DFT results

r²SCAN+rVV10 predicts that the (0001) surface of tin(IV) sulfide (R-3m) has an electron affinity χ from a semilocal functional of 5.28 eV and an ionization energy (IE) calculated with a semilocal XC functional of 6.85 eV. Experiment gives SnS2 (P-3m1) an electron affinity of 4.16 eV (single crystal, 300 K, slight surface contamination, possible band bending, XPS and IPES) and an ionisation energy of 6.54 eV.